Calculations on the O hop across the O-Si⁴⁺-O unit at site 79 (Si-O-Si bridges of 137° and 138°) in model A of amorphous SiO₂ with HSE06 (VASP, on a learned potential's structure) yield an energy change in the hop of -0.113 eV and a migration barrier of 2.72 eV.

With HSE06 (CP2K, on a learned potential's structure), we obtain for B migration along the Si⁰-Si³⁺-O path at the Si(110)/SiO₂ interface (model E, entry 1, Si-Si bond length 2.34 Å, Si-O-Si angle 115°) in the +1 charge state an energy change in the hop of 0.303 eV and a migration barrier of 0.965 eV.

With PET-MAD (a learned potential), we obtain for B hopping along Si⁰-Ge(for Si¹⁺)-O at a Si(110)/SiO2 interface, model A (entry 77: Si-Si 2.39 Å, Si-O-Si 164°) an energy change in the hop of -2.17 eV and a migration barrier of 1.29 eV.

With PET-MAD (a learned potential), we obtain for B hopping along Si⁰-Ge(for Si³⁺)-NH(for O) at a Si(110)/SiO2 interface, model A (entry 1: Si-Si 2.33 Å, Si-O-Si 125°) an energy change in the hop of -1.58 eV and a migration barrier of 0.66 eV.